Calculated properties

Q: What does r²SCAN give for an O atom (neighbours Zn at 1.94 Å (which has 4 O), Zn at 2.00 Å (5 O), Zn at 2.03 Å (5 O), In at 2.29 Å (6 O); 3.51 Å from the defect) at an O vacancy holding one H (charge -1; as H on metal; the missing O was bonded to 1 In, 1 Ga and 1 Zn; nearest metals Ga at 1.8 Å, Zn at 2.1 Å, In at 2.6 Å, Zn at 2.7 Å and Zn at 3.3 Å) in InGaZnO4 in the amorphous state (remark: not checked against measurements; a learned potential made the glass; it may ionize in a larger cell; metals trap two of the electrons, and in HSE06 such forms are almost never as stable as charge +1; includes a lasting rearrangement of the glass; without the cell's charged background, about 0.2 eV higher per unit of positive charge; with the core hole its sign may differ)?
A: The initial-state O 1s binding-energy shift (relative to its element's mean in the defect-free film) is -0.94 eV and the initial-state O 1s binding-energy shift (relative to the same atom without the defect) is -0.77 eV.